Calculated properties

Crystal, Symmetry, System, Functional, Surface energy [J m⁻²]
Cs2Pt3Ge4(001), "Ibam, no. 72", -, r²SCAN+rVV10, 0.44
CoSn-type PtTl(0001), -, different surface termination, r2SCAN, 0.65
KCoS2(10-11), "R-3m, no. 166", spin-unpolarized, r²SCAN+rVV10, 0.64
antiperovskite La3SnC(210), -, -, r²SCAN+rVV10, 1.09
K3Nb3O6(BO3)2(10-10), "P31m, no. 157", -, r²SCAN+rVV10, 1.17
ScPtSn(10-10), "P-62m, no. 189", -, r2SCAN, 1.39
CaMgNi4, F-43m, (111) surface, r2SCAN, 1.51
AgCd3Te4(110), "P-43m, no. 215", -, PBE, 0.22
InCl, Cmcm, (112) surface, r²SCAN+rVV10, 0.23
Zr3S4, I4/mmm, (001) surface, r²SCAN+rVV10, 0.85
LaPdSi3(112), "I4mm, no. 107", -, r2SCAN, 1.11
half-Heusler LiAuSb(311), -, -, r2SCAN, 0.73
BaAl2(111), "Fd-3m, no. 227", different surface termination, PBE, 0.61
Th2RhC2(110), "I4/mmm, no. 139", -, r2SCAN, 1.13
Pt2CuZn(101), "P4/mmm, no. 123", -, r2SCAN, 1.82
BaAuIn(210), "Pnma, no. 62", -, r2SCAN, 0.58
ZnGa8As9(211), "I-4m2, no. 119", -, r2SCAN, 0.80
Ni2InGa2(0001), "P-3m1, no. 164", spin-unpolarized, r2SCAN, 1.08
PtHg4(110), "Im-3m, no. 229", different surface termination, PBE, 0.53
LiPbF3(10-10), "R3m, no. 160", -, r2SCAN, 0.53
SrRhGe3(100), "I4mm, no. 107", -, r2SCAN, 0.89
CsLaAu4(0001), "P6/mmm, no. 191", different surface termination, r2SCAN, 0.46
NiBe(110), "Pm-3m, no. 221", spin-unpolarized, r2SCAN, 2.52
TiBe(210), "Pm-3m, no. 221", -, r2SCAN, 2.83
Chevrel phase CaMo6S8(01-12), -, -, r2SCAN, 0.62
Ba2La2CuGa3(001), "Pmm2, no. 25", -, r²SCAN+rVV10, 0.36
IrB(10-10), "P-6m2, no. 187", -, r²SCAN+rVV10, 2.37
fcc NiH(100), -, spin-unpolarized, r²SCAN+rVV10, 1.73
La2NiSb(100), "Pnma, no. 62", -, r²SCAN+rVV10, 1.03
SrUO4(01-12), "R-3m, no. 166", -, r²SCAN+rVV10, 0.85
CsTa2CP2, P4/mmm, (001) surface, PBE, 0.23
SrZnO2(102), "Pnma, no. 62", -, r²SCAN+rVV10, 1.35